Computed values

[r²SCAN + spin-orbit coupling] AgIn3Sb2Te2 (P-4m2), electrons (remark: The undoped crystal's own electrons and holes change the coefficient by 10 μV/K or more up to 10¹⁸ per cm³ at 600 K and up to 10¹⁹ at 900 K, and the second set's often at heavier doping and lower temperature too. Those values hang on the gap, and on giving electrons and holes the same relaxation time. r2SCAN usually makes a gap too narrow. HSE06 gives these bands a gap of 0.27 eV): S at carrier concentration 1e+18 cm⁻³ and T = 900 K = -96 μV K⁻¹, S at carrier concentration 1e+19 cm⁻³ and T = 900 K = -138 μV K⁻¹, S at carrier concentration 1e+20 cm⁻³ and T = 900 K = -133 μV K⁻¹
[r²SCAN+rVV10 and r²SCAN] monoclinic K2TeBr6 (P21/c): frequency of the strongest IR mode = 184 1/cm, intensity of the strongest infrared line = 288 km/mol, combined IR intensity of all vibrational modes = 1165 km/mol, highest polar longitudinal optical phonon frequency = 223 1/cm